Calculated properties

| Crystal | Space group | Theory | d_max from Ni to its first coordination shell [Å] |
|---|---|---|---|
| PtNi₇ | Cmmm | PBEsol | 2.571 |